Simulation summary

ordered Ba₀.₈Sr₀.₂F₂ in I4/m, conduction electrons by r2SCAN+SOC → highest power factor over relaxation time (300 K) 3.0 ×10¹⁰ W/(m K² s), highest power factor over relaxation time (600 K) 8.3 ×10¹⁰ W/(m K² s), highest power factor over relaxation time (900 K) 15 ×10¹⁰ W/(m K² s)
ordered ZrSe₀.₅S₁.₅ in Pmn2₁, p-type transport by HSE06+SOC → highest power factor over relaxation time (with a coefficient of at least 100 microvolt per K, 300 K) 10 ×10¹⁰ W/(m K² s)
CaAg4F6 in P1, electrons by r2SCAN+SOC (remark: The undoped crystal's own electrons and holes change the coefficient by 10 μV/K or more up to 10¹⁸ per cm³ at 900 K, and the second set's often at heavier doping and lower temperature too. Those values hang on the gap, and on giving electrons and holes the same relaxation time. r2SCAN usually makes a gap too narrow. HSE06 gives these bands a gap of 2.35 eV) → highest power factor over relaxation time (300 K) 3.2 ×10¹⁰ W/(m K² s), highest power factor over relaxation time (600 K) 8.7 ×10¹⁰ W/(m K² s), highest power factor over relaxation time (900 K) 16 ×10¹⁰ W/(m K² s)
Ba₂CaMgAl₂F₁₄ in C2/c, p-type transport by r2SCAN+SOC (remark: The holes are so heavy that they may hop rather than move in bands, which the calculation assumes) → highest power factor over relaxation time (300 K) 7.2 ×10¹⁰ W/(m K² s), highest power factor over relaxation time (600 K) 6.9 ×10¹⁰ W/(m K² s), highest power factor over relaxation time (900 K) 5.8 ×10¹⁰ W/(m K² s)